Computed values

Within ωB97M-V//ωB97X-D3(BJ), the gas-phase formation of SiHClI2 and SiH(CH3)3 from SiH2I2 and SiCl(CH3)3 via ligand exchange (remark: not checked against measurements) is found to have a ΔH_r(T = 298 K) of 27.2 kJ mol⁻¹, a ΔG_r at 1 bar and 100 °C of 25.3 kJ mol⁻¹, a ΔG_r at 1 bar and 200 °C of 25.0 kJ mol⁻¹, a ΔG_r at 1 bar and 300 °C of 24.7 kJ mol⁻¹ and a ΔG_r at 1 bar and 400 °C of 24.4 kJ mol⁻¹.